DFT results

compound, symmetry, case, functional, remark, result
transition state of the gas-phase protolysis Ti(N(CH3)2)3Cp + HI → Ti(N(CH3)2)3I + CpH, -, on the singlet potential energy surface, ωB97X-D3(BJ), -, H-C distance (forming bond) 1.15 Å; H-C Mayer bond order (forming bond) 0.74
the reaction N2H4* → NH2NH* + H* on Mo(110) precovered with 1.1 PhMe per nm², -, 1.75 nm² cell, harmonic transition-state theory on optB88-vdW//rev-vdW-DF2, the same calculation in rev-vdW-DF2 missed its lab check on clean surfaces' barriers; any barrier to entering the layer is left out, "log10 of the reaction probability per collision from the gas (300 °C, if the layer doesn't block it) 0.0"
scandium trialuminide, Pm-3m, "L12 phase, under P = −2 GPa, tensile loading along [100], remaining stress components relaxed, stress and strain referred to the hydrostatic state", r2SCAN meta-GGA, past the first instability in r2SCAN, distance between the Al-Al neighbours that the load stretches most (at 12.5% tensile strain) 3.074 Å; distance between the Al-Al neighbours that the load stretches most (at 15% tensile strain) 3.109 Å; distance between the Al-Al neighbours that the load stretches most (at 17.5% tensile strain) 3.144 Å; distance between the Al-Al neighbours that the load stretches most (at 20% tensile strain) 3.181 Å; distance between the Al-Al neighbours that the load stretches most (at 22.5% tensile strain) 3.220 Å; distance between the Al-Al neighbours that the load stretches most (at 25% tensile strain) 3.258 Å
the gas-phase oxidative addition Rh(C2H4)2(acac) + HI → RhH(C2H4)2(acac)I, -, acac: acetylacetonate, transition-state theory with Eckart tunneling on PW6B95-D3(BJ)//ωB97X-D3(BJ), "the same calculation in ωB97M-V missed its lab check on rates; part of the path wasn't followed, so the barrier may be higher; may be far slower at low pressure", "log10 of the rate constant in cm³ molecule⁻¹ s⁻¹ (100 °C, high-pressure limit) -15.5; log10 of the rate constant in cm³ molecule⁻¹ s⁻¹ (200 °C, high-pressure limit) -15.1; log10 of the rate constant in cm³ molecule⁻¹ s⁻¹ (300 °C, high-pressure limit) -14.9; log10 of the rate constant in cm³ molecule⁻¹ s⁻¹ (400 °C, high-pressure limit) -14.7"
SiCl4* scission to SiCl3* + Cl* on Si-terminated NbSi2 (10-12) precovered by 9.1 Cl nm⁻², -, in-plane cell area 1.53 nm², harmonic transition-state theory on optB88-vdW//rev-vdW-DF2, "the same calculation in rev-vdW-DF2 missed its lab check on clean surfaces' barriers; the surface itself rearranges; the layer rearranges into a lower form than its reference; the layer has a lower arrangement that the search missed; the barrier may be too high, as the path starts above the reactants' lowest state; counts from the reactant's rearranged layer; the top may be too high, as its layer is in a higher form than the reactant's; the search may have missed a lower arrangement of the layer; may include a further rebuilding of the surface; the barrier may be too low, as DFT didn't follow the whole path; may be too fast, as any rise to the separated fragments isn't counted", log10 of the forward rate constant in s⁻¹ (200 °C) -9.7; log10 of the forward rate constant in s⁻¹ (300 °C) -5.8; log10 of the forward rate constant in s⁻¹ (400 °C) -3.0
Si–H cleavage reaction of SiF3-H with NH2O⁻ in water, -, "3 additional explicit water molecules, 1 M etchant, associative mechanism", ωB97M-V/C-PCM//B3LYP-D4, "this method missed its lab check; no saddle was found, so a constrained structure stands in for it", "Gibbs energy of the first transition state relative to the separated reactants (Si-O forms, 25 °C) 39.9 kJ/mol"
TaC, Fm-3m, "Ir migration by the vacancy mechanism, on Ta's site, paired with a vacancy of Ta", optB86b-vdW on r2SCAN geometries, not checked against measurements; activation energies built on it missed their lab check, migration barrier (in all three dimensions) 4.75 eV; top of the highest hop in which the guest moves (above the lowest guest-vacancy pair) 2.40 eV
gallium antimonide, F-43m, "substitutional Mg on the Ga site at the Ga-core 30° Shockley partial, Burgers vector 1/6⟨112⟩, line along ⟨110⟩, glide plane (111), core structure: glide set, with its core atoms paired along the line, one defect per 17.3 Å of line", HSE06 on r2SCAN geometries, not checked against measurements; an electronic state is unsure, "most stable charge state (at the core, Fermi level at mid-gap) -1 e; most stable charge state (in the bulk, Fermi level at mid-gap) -1 e"
a shorted capacitor of tetragonal (P4mm) PbZr0.5Ti0.5O3 (001) between Au(001) electrodes, -, "17 cation planes thick, ending in (Zr,Ti)O2, ordered alloy, fcc Au strained to fit the film, abrupt single-domain model, at the interface that the polarization points away from", r2SCAN+rVV10, not checked against measurements, distance from the film's outermost cations to the electrode's first plane 2.55 Å; buckling of the electrode's first plane 0.00 Å; Bader charge of the nearer half of the electrode 1.52 e/nm²; mean Bader charge of the film's outermost O -1.18 e; greatest height of the film's O beyond its outermost cations 0.31 Å
vapor-phase ligand metathesis of Ga(C2H5)3 with Al(CH3)3 giving Ga(C2H5)2(CH3) and Al(C2H5)(CH3)2, -, -, collision theory for hard spheres 5 Å across, "not checked against measurements; no saddle was found, and the real rate may be far lower", "log10 of an upper bound on the rate constant in cm³ molecule⁻¹ s⁻¹ (100 °C, high-pressure limit) -9.6; log10 of an upper bound on the rate constant in cm³ molecule⁻¹ s⁻¹ (200 °C, high-pressure limit) -9.5; log10 of an upper bound on the rate constant in cm³ molecule⁻¹ s⁻¹ (300 °C, high-pressure limit) -9.5; log10 of an upper bound on the rate constant in cm³ molecule⁻¹ s⁻¹ (400 °C, high-pressure limit) -9.4"
ordered Ga0.875Al0.125As, F-43m, "point defect In_Al, ordered alloy", r2SCAN meta-GGA, -, Bader charge of the In atom (defect charge 0) 0.83 e
O vacancy near the interface of Hf0.5Zr0.5O2/SiO2 on Si(001), -, "2.6 Å from the lower Si(001) interface (interface 4) into the amorphous SiO2, bonded to 2 Si atoms", HSE06 hybrid DFT, one site in one model, "net spin moment (charge state +1) 1 μB; shortest distance across the vacancy, Si-Si (charge state +1) 4.92 Å; largest Hirshfeld spin of one atom, on Si (charge state +1) 0.64 μB"
amorphous In-Ga-Zn oxide (In:Ga:Zn = 1:4:1), -, "O atom (bonded to 2 Ga and 1 Zn; 3.09 Å from the defect) at an O vacancy holding one H (charge +1; as H on metal; the missing O was bonded to 1 In, 1 Ga and 1 Zn; nearest metals Ga at 1.9 Å, In at 2.2 Å, Zn at 2.2 Å, Ga at 3.4 Å and Ga at 3.6 Å)", r2SCAN meta-GGA, "not checked against measurements; a learned potential made the glass; without the cell's charged background, about 0.2 eV higher per unit of positive charge; with the core hole its sign may differ", initial-state O 1s binding-energy shift (relative to its element's mean in the defect-free film) -0.10 eV; initial-state O 1s binding-energy shift (relative to the same atom without the defect) 0.20 eV
low quartz (silica), -, "Ga_Si-Ge_Si complex, charge +1, spin 1, about C1 symmetry, nucleus: Ge with 4 O at 1.70 to 1.83 Å, part of the defect, 1.83 Å from the atom with the most spin", HSE06 hybrid DFT, -, quadrupole coupling eQVzz/h of ⁷³Ge -54.9 MHz; field-gradient asymmetry η 0.03; net spin on the atom (in its Voronoi cell) -0.011 electrons; net s spin on the atom (in its PAW sphere) -0.005 electrons; net p spin on the atom (in its PAW sphere) -0.013 electrons; net d spin on the atom (in its PAW sphere) 0.002 electrons
gas-phase dissociative electron attachment e⁻ + FeCpEt(CO)2 → FeEt(CO)2 + Cp⁻, -, -, B2GP-PLYP-D3(BJ)//ωB97X-D3(BJ), not checked against measurements; spin-contaminated, thermochemical threshold energy at 0 K 1.76 eV
hafnium oxide, Pca21, "Si_Hf-Zr_Hf complex, charge +1, spin 1/2, about C1 symmetry, nucleus: O with 1 Si at 1.78 Å, 1 Hf at 2.48 Å and 1 Zr at 2.71 Å, with the most spin", HSE06 hybrid DFT, the electron may be partly the host's own, principal ¹⁷O hyperfine value (smallest in size) 60.1 MHz; principal ¹⁷O hyperfine value (middle in size) 60.5 MHz; principal ¹⁷O hyperfine value (largest in size) -275 MHz; core-polarization part of the isotropic ¹⁷O hyperfine coupling 95.9 MHz
amorphous ternary oxide containing indium and gallium in a mole ratio of 1 to 5, -, "Ga atom (bonded to 4 O at 1.80 to 1.88 Å) (the higher in coupling of 2 such), no defects, quench #4", r2SCAN with semicore states, such values missed their lab check; a learned potential made the glass, quadrupole coupling C_Q of ⁷¹Ga 26.8 MHz
Ta(NtBu)(NEt2)3 adsorbed on bare GaAs(110), -, "adsorbed as the whole molecule, 0.55 per square nanometre", r2SCAN+rVV10, -, net Bader charge on the adsorbate 0.06 e; vacuum level shift on adsorption -1.18 eV
lone Sb adatom at a square-microfaceted A step on Hf(0001), -, -, r2SCAN+rVV10, this method missed its lab check on barriers; the program warned about an electronic state; the slab's magnetism may be an artefact, "hopping barrier on the upper terrace 0.063 eV; hopping barrier along the step's foot 0.285 eV; Ehrlich-Schwoebel barrier by a hop (descent saddle less terrace saddle) 0.796 eV; barrier for descending the step by exchange, from its upper edge 0.413 eV; Ehrlich-Schwoebel barrier by exchange (descent saddle less terrace saddle) 0.341 eV"
zinc-blende InP, F-43m, "Mo on In's site, net spin 2 μB at charge +1 and 1 μB at charge 0", DD-r2SCAN, "such barriers missed their lab check, and real ones can be far lower", classical capture barrier from the configuration-coordinate curves (electron capture at charge +1) 0.14 eV; Marcus capture barrier (electron capture at charge +1) 0.15 eV
one cesium atom on an unsupported 1H-WSe2 monolayer with two neighbouring columns of selenium removed, -, -, rev-vdW-DF2 on r2SCAN+rVV10 geometries, not checked against measurements, barrier to pass through the sheet from where it lands 3.59 eV
gold, Fm-3m, "bound vacancy–fluorine pair, F coordinated by 12 Au, vacancy formation energy included, F referenced to gas-phase F2", r2SCAN+rVV10 on rescaled r2SCAN geometries, "not checked against measurements; it has a very soft mode at the vacancy, so its vibrations are rough", solution energy (with zero-point energy from r2SCAN) -1.15 eV
2H-MoSe2 (P63/mmc) with a substitutional Hf_Mo density of 6.7×10²⁰ cm⁻³ (4.17% of the Mo sublattice), -, "non-SOC calculation, bulk layered phase, ordered array of charge-neutral dopants, undoped lattice constants from r2SCAN+rVV10", TASK on r2SCAN+rVV10 geometries, not checked against measurements; its carriers are neither clearly free nor bound, calculated gap between the doped cell's filled and empty bands (at the sampled k-points) 0.040 eV
amorphous ternary oxide containing indium and gallium in a mole ratio of 1 to 1, -, "O atom (bonded to 2 In and 1 Ga; 2.25 Å from the defect) at an O vacancy (charge +2; the missing O was bonded to 1 In and 2 Ga; nearest metals Ga at 2.1 Å, In at 2.3 Å, Ga at 2.4 Å, Ga at 3.0 Å and In at 3.5 Å)", LAK on r2SCAN geometries, such values missed their lab check; a learned potential made the glass, quadrupole coupling C_Q of ¹⁷O 4.70 MHz
"GaN(0001) with 75% of a monolayer of Cl, counted per top Ga atom", -, "one impact of a neutral 50 eV Ar atom, incident along the normal, on a line that passes 1.65 Å from Cl 1.8 Å above the top and 1.91 Å from Cl 1.8 Å above the top, slab at 0 K, at the moment of the greatest force on the projectile", RPBE on r2SCAN geometries, "not checked against measurements; one trajectory, not a mean", potential energy (relative to the slab at rest and the projectile far away) 26.21 eV
SiHF2 adsorbate on the Si termination of HfSi(210) (axis convention b < c < a), -, -, optB88-vdW//rev-vdW-DF2, the same calculation in rev-vdW-DF2 missed its lab check, "formation energy (against HF(g), SiH4(g) and H2(g)) -3.43 eV"
rutile SnO2, P42/mnm, Y on Sn's site, HSE06 hybrid DFT, the carriers may be the host's own; a charge may not be stable; the host's gap may be too narrow; not checked against measurements, transition level above valence band (+1/0) 0.23 eV
P-4m2 phase of InAlP2 in which tin substitutes for 12.5% of the aluminum atoms (1.4×10²¹ dopants per cm³), -, "ordered alloy supercell, periodic charge-neutral doping, pristine r2SCAN lattice constants, SOC not included", TASK on r2SCAN geometries, not checked against measurements; its carriers are neither clearly free nor bound, calculated mean energy of the minority-spin Sn s level in the gap (above the valence band edge) 2.54 eV; calculated bottom of the minority-spin Sn s level in the gap (above the valence band edge) 2.36 eV; calculated top of the minority-spin Sn s level in the gap (above the valence band edge) 2.66 eV; filling of the minority-spin Sn s level in the gap 1 %; share on Sn of the minority-spin Sn s level in the gap 29 %
"SiF4* → SiF3* + F* on a RuSi(110) slab (CsCl type, Ru/Si-terminated) with a preadsorbed F coverage of 12.3 nm⁻²", -, in-plane cell area 0.97 nm², harmonic transition-state theory on r2SCAN+rVV10//rev-vdW-DF2, the same calculation in rev-vdW-DF2 missed its lab check on clean surfaces' barriers; the surface itself rearranges; the layer rearranges into a lower form than its reference; an adsorbed state may be short-lived; the layer has a lower arrangement that the search missed; counts from the reactant's rearranged layer; may include a further rebuilding of the surface, log10 of the forward rate constant in s⁻¹ (200 °C) -10.3; log10 of the forward rate constant in s⁻¹ (300 °C) -6.5; log10 of the forward rate constant in s⁻¹ (400 °C) -3.8
HfF4(100), -, "reaction Hf(OH)4* → Hf vacancy + Hf(OH)4(g) at a top Hf atom (originally bonded to 6 F), 1.52 nm² cell", RPBE//r2SCAN+rVV10, not checked against measurements, desorption energy of the etch product 1.58 eV
a single Au adatom on Nb(100), -, -, DFT (PBEsol), the same calculation in r2SCAN+rVV10 missed its lab check on metal adatoms, adsorption energy from the free atom (negative if bound) -4.630 eV
zinc-blende Si0.5Ge0.5, F-43m, "point defect Ta_Si, ordered-alloy host, q=-1, S=1, approximate Td point symmetry", HSE06 hybrid DFT, -, net spin on all the Ge atoms 0.33 electrons; net spin on all the Si atoms 0.25 electrons; net spin on all the Ta atoms 1.41 electrons